Q: What does r2SCAN meta-GGA give for the (211) surface of tetragonal B$_2$PN (No. 122) (remark: may be polar)?
A: The γ$_{surf}$ is 1.69 J/m².

Q: What does r2SCAN+rVV10 give for the (110) surface of orthorhombic ZrSn$_2$Se$_4$ (No. 55)?
A: The γ$_{surf}$ is 0.19 J/m².

Task: estimate the r2SCAN meta-GGA result for the (010) surface of orthorhombic Ca$_2$SnO$_4$ (No. 61).
Answer: γ$_{surf}$ 1.18 J/m²

Q: What does r2SCAN+U give for the (211) surface of tetragonal Zn$_2$NiO$_4$ (No. 91) (no spin) (remark: may be polar)?
A: The γ$_{surf}$ is 1.56 J/m².

Task: estimate the r2SCAN meta-GGA result for the (100) surface of MnGeP$_2$ chalcopyrite.
Answer: γ$_{surf}$ 1.29 J/m²

Task: estimate the r2SCAN meta-GGA result for the (2-1-12) surface of trigonal LiCaPO$_4$ (No. 159).
Answer: γ$_{surf}$ 0.97 J/m²

Q: What does r2SCAN+rVV10 give for the (10-17) surface of rhombohedral TlYTe$_2$ (No. 166)?
A: The γ$_{surf}$ is 0.43 J/m².

Q: What does r2SCAN meta-GGA give for the (31-1) surface of monoclinic Ca$_2$Zr$_3$O$_8$ (No. 12)?
A: The γ$_{surf}$ is 0.91 J/m².

Task: estimate the r2SCAN meta-GGA result for the (100) surface of orthorhombic MgIn$_2$SnN$_4$ (No. 31).
Answer: γ$_{surf}$ 1.65 J/m²

Q: What does r2SCAN+rVV10 give for the (101) surface of Rb2BrCl5 (P21/m)?
A: The γ$_{surf}$ is 0.24 J/m².

Q: What does r2SCAN meta-GGA give for the (110) surface of tetragonal Nb$_4$SiSb$_2$ (No. 140) (another cut)?
A: The γ$_{surf}$ is 1.26 J/m².

Task: estimate the DFT (PBEsol) result for the (105) surface of tetragonal V$_2$Mo$_3$H (No. 119).
Answer: γ$_{surf}$ 2.81 J/m²

Q: What does r2SCAN meta-GGA give for the (310) surface of NbMo (Pm-3m)?
A: The γ$_{surf}$ is 3.10 J/m².

Q: What does r2SCAN meta-GGA give for the (11-2) surface of monoclinic Cd$_2$TiSnO$_6$ (No. 14)?
A: The γ$_{surf}$ is 1.20 J/m².

Q: What does r2SCAN+rVV10 give for the (010) surface of monoclinic C$_{14}$H$_{24}$ (No. 12)?
A: The γ$_{surf}$ is 0.07 J/m².

Q: What does r2SCAN+rVV10 give for the (011) surface of orthorhombic BaAg$_2$P$_4$ (No. 70)?
A: The γ$_{surf}$ is 0.75 J/m².

Q: What does r2SCAN+rVV10 give for the (102) surface of InGaAs2 (I-42d)?
A: The γ$_{surf}$ is 0.76 J/m².

Q: What does r2SCAN meta-GGA give for the (20-21) surface of hexagonal Cu$_5$Si$_3$ (No. 193) (remark: perhaps lowered by a distortion)?
A: The γ$_{surf}$ is 0.46 J/m².

Q: What does r2SCAN+rVV10 give for the (100) surface of cubic CsTl$_3$Br$_4$ (No. 221)?
A: The γ$_{surf}$ is 0.15 J/m².

Q: What does r2SCAN meta-GGA give for the (001) surface of monoclinic HfZr$_5$N$_8$ (No. 8) (remark: may be polar)?
A: The γ$_{surf}$ is 1.72 J/m².

Q: What does r2SCAN meta-GGA give for the (10-11) surface of hexagonal GdTa$_7$O$_{19}$ (No. 188)?
A: The γ$_{surf}$ is 1.30 J/m².

Task: estimate the r2SCAN meta-GGA result for the (100) surface of orthorhombic CsKTiMoN$_4$ (No. 29).
Answer: γ$_{surf}$ 1.14 J/m²

Task: estimate the r2SCAN+rVV10 result for the (010) surface of orthorhombic TcBr$_3$ (No. 59).
Answer: γ$_{surf}$ 0.13 J/m²

Task: estimate the r2SCAN meta-GGA result for the (100) surface of orthorhombic Li$_2$Cu$_7$NbV$_2$Te$_{12}$ (No. 35).
Answer: γ$_{surf}$ 0.62 J/m²